Relaxed structures from a DFT study of RuCp2 adsorbed on GaN(0001), with three F for every four top Ga atoms

They can include metastable forms and reference structures, such as a clean host or a free molecule. Learned potentials proposed many of the starting structures, and made any amorphous part.

A slab (C10F9Ga48H19N48Ru), relaxed in r2SCAN+rVV10 with the first 57 atoms held:
135
Lattice="11.0056 0 0 -5.5028 9.5311 0 0 0 32" pbc="T T F"
H 1.827 0.012 5
H -0.903 1.589 5
H 1.827 3.165 5
H 7.33 3.189 5
H 4.599 4.766 5
H 7.33 6.342 5
H 1.827 6.366 5
H -0.903 7.943 5
H 1.827 9.519 5
N 7.339 0.003 6.02
N 4.586 1.589 5.953
N 10.085 1.589 6.02
N 1.836 3.18 6.02
N 7.339 3.174 6.02
N -0.917 4.766 5.953
N 4.582 4.766 6.02
N -3.667 6.357 6.02
N 1.836 6.351 6.02
N -0.921 7.943 6.02
N 4.586 7.943 5.953
N -3.667 9.528 6.02
Ga 3.708 0.068 6.603
Ga 0.917 1.589 6.64
Ga 6.341 1.589 6.603
Ga 3.708 3.109 6.603
Ga -1.795 3.245 6.603
Ga 0.839 4.766 6.603
Ga 6.42 4.766 6.64
Ga -1.795 6.286 6.603
Ga 3.708 6.422 6.603
Ga 0.917 7.943 6.64
Ga 6.341 7.943 6.603
Ga 3.708 9.463 6.603
N 3.668 0 8.559
N 9.171 0 8.559
N 0.917 1.589 8.559
N 6.42 1.589 8.559
N -1.834 3.177 8.559
N 3.668 3.177 8.559
N 0.917 4.766 8.559
N 6.42 4.766 8.559
N -1.834 6.354 8.559
N 3.668 6.354 8.559
N -4.586 7.943 8.559
N 0.917 7.943 8.559
Ga 1.834 0 9.197
Ga 7.337 0 9.197
Ga -0.917 1.589 9.197
Ga 4.586 1.589 9.197
Ga 1.834 3.177 9.197
Ga 7.337 3.177 9.197
Ga -0.917 4.766 9.197
Ga 4.586 4.766 9.197
Ga -3.668 6.354 9.197
Ga 1.834 6.354 9.197
Ga -0.917 7.943 9.197
Ga 4.586 7.943 9.197
N 1.83 0.008 11.127
N -0.908 1.582 11.148
N 4.598 1.62 11.135
N 7.34 3.179 11.136
N -0.9 4.757 11.134
N 7.336 6.345 11.132
N -0.913 7.945 11.13
N 4.574 7.946 11.132
N 1.835 3.161 11.151
N 4.577 4.774 11.151
N 1.825 6.359 11.158
N 1.819 9.521 11.15
Ga 3.679 0.027 11.718
Ga -1.818 6.342 11.733
Ga 6.407 7.948 11.728
Ga 9.158 -0.001 11.798
Ga 0.921 1.583 11.831
Ga 6.429 1.593 11.807
Ga -1.829 3.175 11.787
Ga 3.659 3.188 11.827
Ga 0.932 4.75 11.815
Ga 6.411 4.753 11.777
Ga 3.661 6.368 11.813
Ga 0.904 7.94 11.831
N 3.695 0.061 13.629
N 6.442 1.611 13.748
N -1.818 3.175 13.713
N 6.428 4.775 13.732
N -1.825 6.333 13.684
N 6.413 7.932 13.668
N 3.637 9.52 13.73
N 0.942 1.525 13.804
N 3.662 3.207 13.785
N 0.937 4.725 13.753
N 3.653 6.392 13.759
N 0.837 7.936 13.81
Ga -3.654 6.369 14.149
Ga -1.04 7.975 14.292
Ga -3.595 9.443 14.288
Ga 7.315 0.004 14.422
Ga 4.612 1.621 14.352
Ga 10.067 1.562 14.363
Ga 7.369 3.185 14.401
Ga -0.901 4.742 14.351
Ga 4.585 4.805 14.393
Ga 1.808 6.345 14.407
Ga 4.578 7.967 14.391
Ga 1.836 3.151 14.509
F -2.595 8.132 15.599
F 4.491 1.321 16.087
F 9.976 1.724 16.116
F 7.408 3.411 16.143
F -0.936 5.029 16.099
F 4.775 4.994 16.133
F 5.096 8.271 16.06
F 1.843 6.239 16.165
F 1.817 9.442 16.17
C 1.739 2.901 16.518
H 0.651 3.366 16.649
H 1.028 0.721 16.708
C 1.674 1.516 17.066
H 2.851 4.672 17.393
C 2.605 3.626 17.475
H -1.912 3.528 17.761
C 2.488 1.442 18.212
C 3.053 2.728 18.458
Ru 0.828 2.89 18.499
C -1.303 3.402 18.644
H 2.644 0.556 18.806
H 9.486 1.227 19.041
H -0.449 5.451 18.967
C -1.088 2.176 19.321
H 3.711 2.98 19.275
C -0.507 4.418 19.274
C -0.148 2.416 20.371
C 0.197 3.808 20.353
H 0.884 4.3 21.025
H 0.235 1.679 21.059

A slab (C10F9Ga48H19N48Ru), relaxed in r2SCAN+rVV10 with the first 57 atoms held:
135
Lattice="11.0056 0 0 -5.5028 9.5311 0 0 0 32" pbc="T T F"
H 1.827 0.012 5
H -0.903 1.589 5
H 1.827 3.165 5
H 7.33 3.189 5
H 4.599 4.766 5
H 7.33 6.342 5
H 1.827 6.366 5
H -0.903 7.943 5
H 1.827 9.519 5
N 7.339 0.003 6.02
N 4.586 1.589 5.953
N 10.085 1.589 6.02
N 1.836 3.18 6.02
N 7.339 3.174 6.02
N -0.917 4.766 5.953
N 4.582 4.766 6.02
N -3.667 6.357 6.02
N 1.836 6.351 6.02
N -0.921 7.943 6.02
N 4.586 7.943 5.953
N -3.667 9.528 6.02
Ga 3.708 0.068 6.603
Ga 0.917 1.589 6.64
Ga 6.341 1.589 6.603
Ga 3.708 3.109 6.603
Ga -1.795 3.245 6.603
Ga 0.839 4.766 6.603
Ga 6.42 4.766 6.64
Ga -1.795 6.286 6.603
Ga 3.708 6.422 6.603
Ga 0.917 7.943 6.64
Ga 6.341 7.943 6.603
Ga 3.708 9.463 6.603
N 3.668 0 8.559
N 9.171 0 8.559
N 0.917 1.589 8.559
N 6.42 1.589 8.559
N -1.834 3.177 8.559
N 3.668 3.177 8.559
N 0.917 4.766 8.559
N 6.42 4.766 8.559
N -1.834 6.354 8.559
N 3.668 6.354 8.559
N -4.586 7.943 8.559
N 0.917 7.943 8.559
Ga 1.834 0 9.197
Ga 7.337 0 9.197
Ga -0.917 1.589 9.197
Ga 4.586 1.589 9.197
Ga 1.834 3.177 9.197
Ga 7.337 3.177 9.197
Ga -0.917 4.766 9.197
Ga 4.586 4.766 9.197
Ga -3.668 6.354 9.197
Ga 1.834 6.354 9.197
Ga -0.917 7.943 9.197
Ga 4.586 7.943 9.197
N 1.825 0.014 11.126
N 7.337 0.005 11.143
N 4.579 1.594 11.117
N 1.822 3.192 11.131
N 7.33 3.171 11.143
N 4.589 4.769 11.134
N -3.654 6.386 11.139
N -0.887 7.912 11.123
N 10.081 1.591 11.152
N -0.933 4.747 11.15
N 1.849 6.353 11.158
N 4.591 7.931 11.166
Ga 6.435 4.79 11.732
Ga -1.82 9.507 11.693
Ga 0.914 1.608 11.78
Ga 6.397 1.581 11.784
Ga 3.656 3.18 11.754
Ga 9.154 3.171 11.831
Ga 0.897 4.776 11.81
Ga -1.819 6.341 11.809
Ga 3.679 6.341 11.837
Ga 0.94 7.944 11.81
Ga -4.579 7.968 11.817
Ga 3.669 9.524 11.807
N 6.462 4.835 13.643
N -1.789 9.47 13.581
N 0.918 1.625 13.719
N 6.33 1.578 13.746
N 3.644 3.175 13.691
N 0.87 4.778 13.742
N 3.667 9.507 13.744
N 9.089 3.148 13.816
N -1.806 6.336 13.76
N 3.717 6.295 13.831
N -4.543 8.026 13.797
N 0.966 7.95 13.753
Ga 1.942 0.105 14.28
Ga 4.459 1.552 14.307
Ga 7.192 3.192 14.302
Ga 4.672 4.67 14.309
Ga -0.877 7.934 14.325
Ga 7.341 0.019 14.402
Ga 10.081 1.554 14.374
Ga 1.825 3.209 14.374
Ga 1.842 6.332 14.413
Ga -3.641 6.402 14.355
Ga 4.608 7.945 14.439
Ga -0.942 4.742 14.487
F 2.986 1.159 15.646
F 5.575 3.51 15.656
F 7.432 0.578 16.088
F -0.574 1.545 16.113
F 1.965 3.615 16.1
F 7.208 6.23 16.105
F -1.014 8.251 16.062
F 1.692 6.486 16.164
F 4.63 7.95 16.193
C -1.109 4.551 16.506
H -0.138 3.893 16.633
H 8.42 2.797 16.711
C 8.75 3.772 17.054
C -0.966 5.692 17.437
H -0.205 6.449 17.35
H 1.543 2.075 17.862
C 8.237 4.453 18.175
C -1.982 5.619 18.406
Ru -0.669 3.825 18.517
C 1.006 2.426 18.73
H 7.39 4.132 18.762
H 10.369 0.933 18.917
H 2.106 4.311 19.235
H -2.132 6.33 19.203
C -0.158 1.829 19.282
C 1.292 3.634 19.442
C -0.612 2.673 20.343
C 0.291 3.784 20.449
H 9.524 2.507 20.96
H 0.221 4.595 21.156

A slab (C10F9Ga48H19N48Ru), relaxed in r2SCAN+rVV10 with the first 57 atoms held:
135
Lattice="11.0056 0 0 -5.5028 9.5311 0 0 0 32" pbc="T T F"
H 1.827 0.012 5
H -0.903 1.589 5
H 1.827 3.165 5
H 7.33 3.189 5
H 4.599 4.766 5
H 7.33 6.342 5
H 1.827 6.366 5
H -0.903 7.943 5
H 1.827 9.519 5
N 7.339 0.003 6.02
N 4.586 1.589 5.953
N 10.085 1.589 6.02
N 1.836 3.18 6.02
N 7.339 3.174 6.02
N -0.917 4.766 5.953
N 4.582 4.766 6.02
N -3.667 6.357 6.02
N 1.836 6.351 6.02
N -0.921 7.943 6.02
N 4.586 7.943 5.953
N -3.667 9.528 6.02
Ga 3.708 0.068 6.603
Ga 0.917 1.589 6.64
Ga 6.341 1.589 6.603
Ga 3.708 3.109 6.603
Ga -1.795 3.245 6.603
Ga 0.839 4.766 6.603
Ga 6.42 4.766 6.64
Ga -1.795 6.286 6.603
Ga 3.708 6.422 6.603
Ga 0.917 7.943 6.64
Ga 6.341 7.943 6.603
Ga 3.708 9.463 6.603
N 3.668 0 8.559
N 9.171 0 8.559
N 0.917 1.589 8.559
N 6.42 1.589 8.559
N -1.834 3.177 8.559
N 3.668 3.177 8.559
N 0.917 4.766 8.559
N 6.42 4.766 8.559
N -1.834 6.354 8.559
N 3.668 6.354 8.559
N -4.586 7.943 8.559
N 0.917 7.943 8.559
Ga 1.834 0 9.197
Ga 7.337 0 9.197
Ga -0.917 1.589 9.197
Ga 4.586 1.589 9.197
Ga 1.834 3.177 9.197
Ga 7.337 3.177 9.197
Ga -0.917 4.766 9.197
Ga 4.586 4.766 9.197
Ga -3.668 6.354 9.197
Ga 1.834 6.354 9.197
Ga -0.917 7.943 9.197
Ga 4.586 7.943 9.197
N 1.836 0.012 11.147
N 1.843 3.169 11.136
N -0.957 4.762 11.125
N 4.606 4.764 11.127
N -3.672 6.362 11.133
N 1.832 6.351 11.121
N 4.571 7.95 11.131
N 7.326 0.004 11.151
N -0.887 1.595 11.153
N 4.584 1.583 11.152
N 7.333 3.167 11.153
N -0.9 7.938 11.154
Ga 0.884 4.759 11.7
Ga 9.166 0.02 11.783
Ga 0.942 1.595 11.84
Ga 6.408 1.589 11.833
Ga 3.685 3.188 11.779
Ga 9.168 3.162 11.809
Ga 6.435 4.77 11.799
Ga 3.672 6.342 11.752
Ga -1.845 6.358 11.793
Ga 0.94 7.932 11.81
Ga 6.407 7.953 11.762
Ga -1.833 9.522 11.8
N 0.826 4.749 13.595
N 9.165 0.04 13.71
N 3.699 3.215 13.72
N 6.448 4.79 13.734
N 3.666 6.329 13.683
N -1.857 6.363 13.749
N 6.381 7.969 13.687
N 0.999 1.622 13.848
N 6.387 1.584 13.804
N 9.17 3.142 13.756
N 0.985 7.882 13.776
N -1.826 9.495 13.75
Ga 1.881 3.311 14.306
Ga -0.956 4.751 14.349
Ga 1.854 6.212 14.276
Ga 4.528 7.953 14.265
Ga -0.895 1.583 14.415
Ga 4.54 1.589 14.387
Ga 7.334 3.183 14.41
Ga 4.612 4.789 14.397
Ga -3.689 6.395 14.355
Ga -0.867 7.917 14.359
Ga -3.642 9.491 14.421
Ga 1.849 9.522 14.425
F 2.25 4.771 15.651
F 4.325 7.864 16.029
F 3.898 1.673 16.057
F -0.733 4.819 16.102
F 4.93 5.018 16.132
F -0.645 7.941 16.11
F 7.399 0.062 16.181
F -0.614 1.359 16.159
F 7.453 3.441 16.152
H 6.17 6.593 16.344
C -3.843 7.113 16.383
C -3.813 8.628 16.432
H -4.799 9.162 16.442
C -2.934 6.653 17.416
C -2.897 8.961 17.512
H -2.706 5.613 17.599
H 2.888 0.435 17.782
C -2.358 7.774 18.053
H 3.894 6.412 18.161
H 3.818 9.083 18.198
Ru 6.428 7.806 18.316
C 4.436 7.045 18.848
H -1.612 7.731 18.831
C 4.403 8.464 18.865
C 5.412 6.606 19.797
C 5.359 8.919 19.829
H 5.678 5.581 20
H 0.071 0.417 20.068
C 5.977 7.768 20.415
H -4.266 7.774 21.178

A slab (C10F9Ga48H19N48Ru), relaxed in r2SCAN+rVV10 with the first 57 atoms held:
135
Lattice="11.0056 0 0 -5.5028 9.5311 0 0 0 32" pbc="T T F"
H 1.827 0.012 5
H -0.903 1.589 5
H 1.827 3.165 5
H 7.33 3.189 5
H 4.599 4.766 5
H 7.33 6.342 5
H 1.827 6.366 5
H -0.903 7.943 5
H 1.827 9.519 5
N 7.339 0.003 6.02
N 4.586 1.589 5.953
N 10.085 1.589 6.02
N 1.836 3.18 6.02
N 7.339 3.174 6.02
N -0.917 4.766 5.953
N 4.582 4.766 6.02
N -3.667 6.357 6.02
N 1.836 6.351 6.02
N -0.921 7.943 6.02
N 4.586 7.943 5.953
N -3.667 9.528 6.02
Ga 3.708 0.068 6.603
Ga 0.917 1.589 6.64
Ga 6.341 1.589 6.603
Ga 3.708 3.109 6.603
Ga -1.795 3.245 6.603
Ga 0.839 4.766 6.603
Ga 6.42 4.766 6.64
Ga -1.795 6.286 6.603
Ga 3.708 6.422 6.603
Ga 0.917 7.943 6.64
Ga 6.341 7.943 6.603
Ga 3.708 9.463 6.603
N 3.668 0 8.559
N 9.171 0 8.559
N 0.917 1.589 8.559
N 6.42 1.589 8.559
N -1.834 3.177 8.559
N 3.668 3.177 8.559
N 0.917 4.766 8.559
N 6.42 4.766 8.559
N -1.834 6.354 8.559
N 3.668 6.354 8.559
N -4.586 7.943 8.559
N 0.917 7.943 8.559
Ga 1.834 0 9.197
Ga 7.337 0 9.197
Ga -0.917 1.589 9.197
Ga 4.586 1.589 9.197
Ga 1.834 3.177 9.197
Ga 7.337 3.177 9.197
Ga -0.917 4.766 9.197
Ga 4.586 4.766 9.197
Ga -3.668 6.354 9.197
Ga 1.834 6.354 9.197
Ga -0.917 7.943 9.197
Ga 4.586 7.943 9.197
N 1.826 0.013 11.126
N 7.334 0.005 11.144
N 4.578 1.594 11.119
N 1.82 3.191 11.13
N 7.329 3.171 11.143
N -0.933 4.748 11.149
N 4.588 4.768 11.136
N -3.657 6.385 11.14
N -0.889 7.911 11.123
N 10.081 1.588 11.15
N 1.848 6.352 11.158
N 4.589 7.93 11.166
Ga 6.434 4.789 11.734
Ga -1.82 9.506 11.696
Ga 0.914 1.606 11.779
Ga 6.396 1.582 11.786
Ga 3.652 3.179 11.757
Ga 9.155 3.169 11.824
Ga 0.896 4.775 11.809
Ga -1.822 6.34 11.809
Ga 3.678 6.34 11.839
Ga 0.937 7.943 11.811
Ga -4.581 7.969 11.818
Ga 3.667 9.522 11.805
N 6.46 4.833 13.647
N -1.787 9.47 13.585
N 0.917 1.621 13.716
N 3.635 3.176 13.694
N 0.867 4.777 13.741
N 3.661 9.504 13.74
N 6.33 1.581 13.752
N 9.092 3.145 13.803
N -1.812 6.334 13.759
N 3.713 6.294 13.834
N 0.962 7.948 13.754
N -4.546 8.028 13.797
Ga 1.944 0.104 14.283
Ga 4.457 1.557 14.312
Ga 7.2 3.194 14.299
Ga 4.668 4.669 14.314
Ga -0.881 7.93 14.33
Ga 7.337 0.016 14.402
Ga 10.08 1.55 14.361
Ga 1.815 3.206 14.378
Ga 1.837 6.331 14.415
Ga -3.645 6.404 14.355
Ga 4.605 7.946 14.44
Ga -0.945 4.74 14.48
F 2.99 1.154 15.65
F 5.541 3.515 15.661
F 7.407 0.541 16.098
F -0.598 1.52 16.104
F 1.895 3.572 16.115
F 7.171 6.256 16.104
F -1.044 8.21 16.07
F 1.658 6.455 16.165
F 4.603 7.955 16.194
C -1.155 4.515 16.495
H 8.353 2.769 16.624
H -0.196 3.851 16.623
C 8.673 3.743 16.983
H -0.26 6.386 17.404
C -1.032 5.636 17.453
H 1.47 2.065 17.909
C 8.124 4.412 18.095
C -2.087 5.562 18.378
Ru -0.814 3.736 18.505
H 7.247 4.097 18.638
H 10.237 0.83 18.709
C 0.864 2.347 18.757
C -0.333 1.702 19.173
H -2.261 6.262 19.18
H 1.893 4.199 19.48
C 1.074 3.504 19.57
C -0.881 2.466 20.249
C -0.009 3.577 20.5
H 9.21 2.247 20.779
H -0.149 4.336 21.254

A slab (C10F9Ga48H19N48Ru), relaxed in r2SCAN+rVV10 with the first 57 atoms held:
135
Lattice="11.0056 0 0 -5.5028 9.5311 0 0 0 32" pbc="T T F"
H 1.827 0.012 5
H -0.903 1.589 5
H 1.827 3.165 5
H 7.33 3.189 5
H 4.599 4.766 5
H 7.33 6.342 5
H 1.827 6.366 5
H -0.903 7.943 5
H 1.827 9.519 5
N 7.339 0.003 6.02
N 4.586 1.589 5.953
N 10.085 1.589 6.02
N 1.836 3.18 6.02
N 7.339 3.174 6.02
N -0.917 4.766 5.953
N 4.582 4.766 6.02
N -3.667 6.357 6.02
N 1.836 6.351 6.02
N -0.921 7.943 6.02
N 4.586 7.943 5.953
N -3.667 9.528 6.02
Ga 3.708 0.068 6.603
Ga 0.917 1.589 6.64
Ga 6.341 1.589 6.603
Ga 3.708 3.109 6.603
Ga -1.795 3.245 6.603
Ga 0.839 4.766 6.603
Ga 6.42 4.766 6.64
Ga -1.795 6.286 6.603
Ga 3.708 6.422 6.603
Ga 0.917 7.943 6.64
Ga 6.341 7.943 6.603
Ga 3.708 9.463 6.603
N 3.668 0 8.559
N 9.171 0 8.559
N 0.917 1.589 8.559
N 6.42 1.589 8.559
N -1.834 3.177 8.559
N 3.668 3.177 8.559
N 0.917 4.766 8.559
N 6.42 4.766 8.559
N -1.834 6.354 8.559
N 3.668 6.354 8.559
N -4.586 7.943 8.559
N 0.917 7.943 8.559
Ga 1.834 0 9.197
Ga 7.337 0 9.197
Ga -0.917 1.589 9.197
Ga 4.586 1.589 9.197
Ga 1.834 3.177 9.197
Ga 7.337 3.177 9.197
Ga -0.917 4.766 9.197
Ga 4.586 4.766 9.197
Ga -3.668 6.354 9.197
Ga 1.834 6.354 9.197
Ga -0.917 7.943 9.197
Ga 4.586 7.943 9.197
N 1.821 0.007 11.131
N 7.339 0.012 11.142
N -0.918 1.59 11.146
N 4.591 1.59 11.127
N 1.838 3.182 11.133
N -0.921 4.754 11.149
N 4.593 4.77 11.134
N 1.838 6.361 11.135
N -0.91 7.906 11.113
N 7.33 3.182 11.16
N 7.33 6.36 11.162
N 4.599 7.953 11.154
Ga -1.825 9.502 11.688
Ga 9.172 0.002 11.816
Ga 0.914 1.603 11.776
Ga 6.414 1.59 11.81
Ga 3.677 3.184 11.754
Ga 9.167 3.17 11.819
Ga 0.917 4.771 11.776
Ga 6.412 4.772 11.825
Ga -1.838 6.335 11.813
Ga 3.678 6.362 11.783
Ga -4.578 7.956 11.831
Ga 0.916 7.955 11.774
N -1.803 9.45 13.579
N 0.933 1.628 13.726
N 3.686 3.173 13.707
N 0.939 4.768 13.722
N 3.684 6.369 13.712
N 0.908 7.966 13.693
N 9.164 0.009 13.763
N 6.359 1.584 13.783
N 9.157 3.156 13.771
N 6.39 4.78 13.774
N -1.834 6.315 13.766
N -4.547 8.01 13.822
Ga 4.485 1.514 14.233
Ga 1.935 0.088 14.294
Ga 1.868 3.197 14.309
Ga 1.836 6.4 14.292
Ga -0.902 7.908 14.349
Ga -0.913 1.583 14.415
Ga 7.311 3.178 14.401
Ga -0.906 4.739 14.4
Ga 4.563 4.787 14.413
Ga -3.664 6.362 14.433
Ga 4.589 7.963 14.404
Ga 1.818 9.526 14.413
F 2.947 1.175 15.625
F 1.695 6.562 16.05
F -0.478 1.423 16.123
F -0.601 4.588 16.137
F -1.148 8.173 16.075
F 7.285 0.039 16.169
F 7.262 3.131 16.162
F 7.184 6.255 16.185
F 4.537 7.723 16.161
H 1.601 4.432 16.327
C 3.912 4.602 16.364
H 3.876 5.739 16.538
C 2.562 3.963 16.564
C 4.778 3.951 17.363
H 5.83 4.164 17.474
C 2.685 3.001 17.61
H 1.877 2.377 17.962
H 2.843 7.883 17.983
C 4.031 2.984 18.068
Ru 3.158 5.027 18.353
H 0.644 6.478 18.522
H 4.423 2.349 18.847
C 2.752 7.142 18.766
C 1.582 6.392 19.052
C 3.81 6.668 19.61
H 4.824 7.035 19.617
C 1.905 5.441 20.068
C 3.281 5.621 20.425
H 1.229 4.713 20.489
H 3.825 5.058 21.168

A slab (F9Ga48H9N48), relaxed in r2SCAN+rVV10 with the first 57 atoms held:
114
Lattice="11.0056 0 0 -5.5028 9.5311 0 0 0 28" pbc="T T F"
H 1.827 0.012 5
H -0.903 1.589 5
H 1.827 3.165 5
H 7.33 3.189 5
H 4.599 4.766 5
H 7.33 6.342 5
H 1.827 6.366 5
H -0.903 7.943 5
H 1.827 9.519 5
N 7.339 0.003 6.02
N 4.586 1.589 5.953
N 10.085 1.589 6.02
N 1.836 3.18 6.02
N 7.339 3.174 6.02
N -0.917 4.766 5.953
N 4.582 4.766 6.02
N -3.667 6.357 6.02
N 1.836 6.351 6.02
N -0.921 7.943 6.02
N 4.586 7.943 5.953
N -3.667 9.528 6.02
Ga 3.708 0.068 6.603
Ga 0.917 1.589 6.64
Ga 6.341 1.589 6.603
Ga 3.708 3.109 6.603
Ga -1.795 3.245 6.603
Ga 0.839 4.766 6.603
Ga 6.42 4.766 6.64
Ga -1.795 6.286 6.603
Ga 3.708 6.422 6.603
Ga 0.917 7.943 6.64
Ga 6.341 7.943 6.603
Ga 3.708 9.463 6.603
N 3.668 0 8.559
N 9.171 0 8.559
N 0.917 1.589 8.559
N 6.42 1.589 8.559
N -1.834 3.177 8.559
N 3.668 3.177 8.559
N 0.917 4.766 8.559
N 6.42 4.766 8.559
N -1.834 6.354 8.559
N 3.668 6.354 8.559
N -4.586 7.943 8.559
N 0.917 7.943 8.559
Ga 1.834 0 9.197
Ga 7.337 0 9.197
Ga -0.917 1.589 9.197
Ga 4.586 1.589 9.197
Ga 1.834 3.177 9.197
Ga 7.337 3.177 9.197
Ga -0.917 4.766 9.197
Ga 4.586 4.766 9.197
Ga -3.668 6.354 9.197
Ga 1.834 6.354 9.197
Ga -0.917 7.943 9.197
Ga 4.586 7.943 9.197
N 1.861 0.002 11.136
N -0.884 1.581 11.136
N 1.825 3.171 11.122
N 7.3 3.182 11.141
N -0.927 4.74 11.108
N 4.577 4.798 11.148
N -3.653 6.356 11.107
N -0.893 7.933 11.142
N 7.329 0.031 11.165
N 4.579 1.575 11.164
N 1.844 6.344 11.162
N 4.557 7.946 11.157
Ga 9.15 3.156 11.738
Ga -1.814 6.328 11.743
Ga -4.584 7.944 11.714
Ga 9.169 0.031 11.795
Ga 0.958 1.581 11.817
Ga 3.656 3.19 11.751
Ga 0.892 4.745 11.782
Ga 6.414 4.8 11.772
Ga 0.944 7.943 11.8
Ga -1.818 9.5 11.832
Ga 6.393 1.613 11.859
Ga 3.66 6.365 11.871
N 9.089 3.095 13.638
N 3.641 3.221 13.649
N 6.424 7.92 13.605
N 0.821 4.7 13.695
N 6.409 4.886 13.7
N -1.789 6.27 13.664
N 0.992 7.943 13.732
N 9.174 0.083 13.761
N 1.017 1.55 13.775
N -1.786 9.428 13.821
N 6.351 1.66 13.894
N 3.665 6.405 13.955
Ga -0.822 1.662 14.321
Ga -3.579 6.426 14.285
Ga -0.835 7.781 14.329
Ga 4.658 8.071 14.308
Ga 7.33 0.035 14.382
Ga 4.438 1.634 14.388
Ga 1.863 3.211 14.443
Ga 7.297 3.328 14.376
Ga -1.005 4.626 14.39
Ga 4.586 4.72 14.393
Ga 1.722 6.229 14.462
Ga -3.668 9.415 14.451
F 3.067 1.665 15.732
F -0.274 2.991 15.669
F 8.299 4.507 15.651
F 2.393 4.652 15.714
F 0.056 6.543 15.679
F -3.024 7.683 15.673
F 5.566 9.162 15.688
F 5.324 3.741 15.799
F 1.901 9.438 16.15
